Computed values

* amorphous InGaZnO4 (cooled at 3 K/ps), O atom (bonded to 1 Ga and 3 Zn; 3.21 Å from the defect) at an O vacancy (charge 0; the missing O was bonded to 1 In, 1 Ga and 2 Zn; nearest metals In at 1.5 Å, Ga at 1.8 Å, Zn at 2.2 Å, Zn at 2.7 Å and Ga at 3.5 Å): LAK on r²SCAN geometries (remark: such values missed their lab check; a learned potential made the glass; includes a lasting rearrangement of the glass) quadrupole coupling C_Q of ¹⁷O -2.68 MHz
* amorphous mixed oxide of indium, gallium and zinc in the atomic proportions 2:1:1, O atom (bonded to 1 In, 1 Ga and 1 Zn; 3.61 Å from the defect) at an O vacancy (charge +2; the missing O was bonded to 3 In and 1 Zn; nearest metals In at 2.2 Å, In at 2.2 Å, In at 2.4 Å, Zn at 2.9 Å and In at 3.6 Å): HSE06 on r²SCAN geometries (remark: such values missed their lab check; a learned potential made the glass; includes a lasting rearrangement of the glass) quadrupole coupling C_Q of ¹⁷O 4.77 MHz
* amorphous Ga2O3, O atom (bonded to 3 Ga; 3.77 Å from the defect) (the lower in coupling of 2 such) at interstitial H (charge +1; as a hydroxyl; nearest metals Ga at 2.5 Å, Ga at 2.7 Å, Ga at 2.8 Å, Ga at 2.8 Å and Ga at 2.8 Å): r2SCAN (remark: such values missed their lab check; a learned potential made the glass) quadrupole coupling C_Q of ¹⁷O 5.66 MHz, field-gradient asymmetry η 0.71
* amorphous In-Ga-O with In:Ga = 1:1, O atom (bonded to 4 In at 2.07 to 2.36 Å), defect-free, melt-quenched sample 4: HSE06 on r²SCAN geometries (remark: such values missed their lab check; a learned potential made the glass) quadrupole coupling C_Q of ¹⁷O -3.47 MHz
* amorphous In-Ga-Zn oxide (In:Ga:Zn = 3:1:2), O atom (bonded to 2 Ga and 2 Zn; 3.05 Å from the defect) at an O vacancy holding one H (charge -1; as H on metal; the missing O was bonded to 2 In and 1 Ga; nearest metals In at 2.0 Å, In at 2.3 Å, Ga at 2.4 Å, Ga at 3.0 Å and Zn at 3.5 Å): r2SCAN (remark: such values missed their lab check; a learned potential made the glass; metals trap two of the electrons, and in HSE06 such forms are almost never as stable as charge +1) quadrupole coupling C_Q of ¹⁷O -2.44 MHz, field-gradient asymmetry η 0.52
* glassy In2O3, O atom (neighbours In at 2.07 Å (which has 4 O), In at 2.11 Å (5 O), In at 2.16 Å (6 O); 2.58 Å from the defect) at an O vacancy (charge 0; the missing O was bonded to 3 In; nearest metals In at 1.7 Å, In at 2.1 Å, In at 2.3 Å, In at 3.3 Å and In at 4.0 Å): HSE06 on r²SCAN geometries (remark: such values missed their lab check; a learned potential made the glass; the structure isn't a minimum in HSE06; it may ionize in a larger cell) quadrupole coupling C_Q of ¹⁷O 6.13 MHz, field-gradient asymmetry η 0.58
* amorphous mixed oxide of indium, gallium and zinc in the atomic proportions 2:1:3, O atom (bonded to 2 In and 2 Ga at 1.99 to 2.33 Å), defect-free, melt-quenched sample 1: HSE06 on r²SCAN geometries (remark: such values missed their lab check; a learned potential made the glass) quadrupole coupling C_Q of ¹⁷O 1.45 MHz
* amorphous In-Zn-O with In:Zn = 2:1, O atom (bonded to 3 In and 1 Zn; 3.53 Å from the defect) at interstitial H (charge +1; as a hydroxyl; nearest metals Zn at 2.3 Å, In at 2.6 Å, In at 2.6 Å, Zn at 2.6 Å and In at 2.9 Å): r2SCAN (remark: such values missed their lab check; a learned potential made the glass) quadrupole coupling C_Q of ¹⁷O 2.44 MHz, field-gradient asymmetry η 0.51
* amorphous In-Ga-Zn oxide (In:Ga:Zn = 4:2:3), O atom (bonded to 3 In and 1 Zn; 3.45 Å from the defect) at an O vacancy (charge +2; the missing O was bonded to 3 In and 1 Ga; nearest metals In at 2.0 Å, In at 2.4 Å, In at 2.7 Å, Ga at 2.9 Å and In at 3.2 Å): HSE06 on r²SCAN geometries (remark: such values missed their lab check; a learned potential made the glass) quadrupole coupling C_Q of ¹⁷O -2.23 MHz
* amorphous mixed oxide of indium, gallium and zinc in the atomic proportions 2:2:1, O atom (bonded to 1 In and 3 Ga; 3.90 Å from the defect) at interstitial H (charge -1; as a hydroxyl; nearest metals Zn at 2.5 Å, In at 2.7 Å, In at 2.8 Å, Ga at 2.9 Å and Zn at 2.9 Å): LAK on r²SCAN geometries (remark: such values missed their lab check; a learned potential made the glass; it may ionize in a larger cell; metals trap two of the electrons, and in HSE06 such forms are almost never as stable as charge +1; includes a lasting rearrangement of the glass) quadrupole coupling C_Q of ¹⁷O 2.14 MHz
* amorphous mixed oxide of indium, gallium and zinc in the atomic proportions 5:1:3, O atom (bonded to 3 In and 1 Zn; 3.52 Å from the defect) at interstitial H (charge +1; as a hydroxyl; nearest metals In at 2.5 Å, In at 2.5 Å, In at 3.0 Å, In at 3.0 Å and In at 3.0 Å): r2SCAN (remark: such values missed their lab check; a learned potential made the glass) quadrupole coupling C_Q of ¹⁷O 2.16 MHz, field-gradient asymmetry η 0.56
* amorphous Ga-Zn-O with Ga:Zn = 1:1, O atom (bonded to 1 Ga and 2 Zn; 3.68 Å from the defect) at an O vacancy holding two H (charge 0; as two H on metals; the missing O was bonded to 2 Ga and 1 Zn; nearest metals Ga at 1.8 Å, Zn at 1.9 Å, Ga at 2.2 Å, Zn at 3.2 Å and Ga at 3.2 Å): LAK on r²SCAN geometries (remark: such values missed their lab check; a learned potential made the glass) quadrupole coupling C_Q of ¹⁷O 5.20 MHz
* amorphous In-Ga-Zn oxide (In:Ga:Zn = 3:1:1), O atom (bonded to 2 In and 1 Ga; 2.90 Å from the defect) at an O vacancy (charge 0; the missing O was bonded to 3 In and 1 Ga; nearest metals Ga at 1.6 Å, In at 1.8 Å, In at 2.4 Å, In at 2.7 Å and In at 3.4 Å): r2SCAN (remark: such values missed their lab check; a learned potential made the glass) quadrupole coupling C_Q of ¹⁷O 5.69 MHz, field-gradient asymmetry η 0.79
* amorphous mixed oxide of indium, gallium and zinc in the atomic proportions 1:3:6, O atom (bonded to 1 Ga and 2 Zn; 2.81 Å from the defect) at an O vacancy (charge +2; the missing O was bonded to 2 Ga and 1 Zn; nearest metals Ga at 1.8 Å, Zn at 2.0 Å, Ga at 2.7 Å, Zn at 3.0 Å and Zn at 3.5 Å): r2SCAN (remark: such values missed their lab check; a learned potential made the glass; includes a lasting rearrangement of the glass; the sign means little, as η is near 1) quadrupole coupling C_Q of ¹⁷O 3.76 MHz, field-gradient asymmetry η 0.90
* amorphous mixed oxide of indium, gallium and zinc in the atomic proportions 4:1:1, O atom (bonded to 2 In and 1 Ga; 3.36 Å from the defect) at interstitial H (charge +1; as a hydroxyl; nearest metals Zn at 2.5 Å, In at 2.6 Å, Ga at 2.6 Å, In at 2.7 Å and In at 3.0 Å): LAK on r²SCAN geometries (remark: such values missed their lab check; a learned potential made the glass) quadrupole coupling C_Q of ¹⁷O 4.39 MHz
* amorphous mixed oxide of indium, gallium and zinc in the atomic proportions 5:1:6, O atom (bonded to 1 In and 3 Zn; 3.51 Å from the defect) at an O vacancy holding one H (charge -1; as H on metal; the missing O was bonded to 1 In, 1 Ga and 2 Zn; nearest metals Zn at 1.9 Å, Ga at 1.9 Å, In at 2.2 Å, Zn at 2.3 Å and Zn at 3.4 Å): r2SCAN (remark: such values missed their lab check; a learned potential made the glass; it may ionize in a larger cell; metals trap two of the electrons, and in HSE06 such forms are almost never as stable as charge +1) quadrupole coupling C_Q of ¹⁷O -0.96 MHz, field-gradient asymmetry η 0.72